[DFT-PBEsol] Ti2Cr2C3 [R-3m]: density = 5.71 g/cm³, energy above competing phases = 75 meV/atom, states at Fermi level = 0.67 per eV per atom
[r2SCAN+rVV10] Ta6ReAu [P4/mmm]: formation energy = -0.14 eV per atom
[DFT-r2SCAN] tetragonal LaAu2Si2 [I4/mmm, tetragonal]: calculated band gap = 0.00 eV
[r2SCAN+rVV10] (110) cubic HfZrTc2 surface [Fm-3m, cubic]: work function = 4.45 eV
[r2SCAN+rVV10] rhombohedral thallium antimony telluride [R-3m, rhombohedral], neutral thallium vacancy: change of the net moment by a vacancy = 0.00 μB
[DFT-r2SCAN] tetragonal Hf2Bi [I4/mmm, tetragonal]: volume = 23.6 Å³ per atom
[DFT-r2SCAN] orthorhombic CaY2O4 [Pnma, orthorhombic] (remark: without LO-TO splitting): highest zone-center phonon frequency = 650 cm⁻¹
[r2SCAN+rVV10] (001) monoclinic Rb2TaNiS4 surface [C2/c, monoclinic]: surface energy = 0.20 J/m²
[DFT-r2SCAN] (010) orthorhombic CsCu2VSe4 surface [Ama2, orthorhombic]: surface energy = 0.13 J/m²
[DFT-r2SCAN] orthorhombic CaLu2O4 [Pnma, orthorhombic], iodine interstitial defect (remark: with the framework broken): binding energy of one added I atom = -6.59 eV
[r2SCAN+rVV10] Cd3Al2Ge3O12 [Ia-3d]: net magnetic moment = 0.00 μB per atom
[DFT-PBEsol] cubic Zr3Zn3N [Fd-3m, cubic], neutral nitrogen vacancy, under nitrogen-rich conditions: formation energy = 4.43 eV
[DFT-r2SCAN] cubic UIr2 [Fd-3m, cubic]: largest atomic moment = 2.08 μB, magnetisation = 0.46 T, size of the spin polarisation at Fermi level = 26 %, lead of parallel spins over the best other order = 14 meV per magnetic atom
[DFT-r2SCAN] (110) cubic Sc2OsCd surface [Fm-3m, cubic]: surface energy = 1.54 J/m²
[the study of adsorption in HSE06+D4 (starting from r2SCAN's structures)] Ca3Au4Ga7 [Immm], (123) surface: adsorption energy of H by HSE06+D4 = -0.253 eV, adsorption energy of CO by HSE06+D4 = -0.52 eV, adsorption energy of H less that of CO by HSE06+D4 = 0.27 eV
[DFT-r2SCAN] monoclinic La3Pt8Ga3 [C2/m, monoclinic]: bulk modulus = 129 GPa
[DFT-r2SCAN] hexagonal KNaS2 [P-62m, hexagonal]: electronic permittivity by r2SCAN = 3.16
[r2SCAN+rVV10] KGaSb4 [Pnma], (103) surface: surface energy = 0.58 J/m²
[r2SCAN+rVV10] RuIn31Sb32 [P-43m]: calculated band gap = 0.00 eV
[DFT-r2SCAN] monoclinic Bi7Al8Mo(BO3)16 [C2, monoclinic] (remark: the magnetic order is undecided): largest atomic moment = 1.50 μB, magnetisation = 0.03 T, lead of parallel spins over the best other order = 0.0 meV per magnetic atom
[DFT-HSE06] orthorhombic Cd2MnO4 [Pbam, orthorhombic]: calculated least direct gap = 3.01 eV, calculated band gap with spin-orbit coupling = 2.54 eV
[DFT-r2SCAN] (310) tetragonal Cd4BeTe5 surface [I-4, tetragonal]: surface energy = 0.38 J/m²
[DFT-r2SCAN] tetragonal Ba3Ta2O7 [I4/mmm, tetragonal]: density = 8.15 g/cm³, energy above competing phases = 43 meV/atom, cohesive energy = 6.56 eV/atom, states at Fermi level = 0.23 per eV per atom
[r2SCAN+rVV10] tetragonal NaGaTe2 [I4/mcm, tetragonal], neutral gallium vacancy: change of the net moment by a vacancy = 1 μB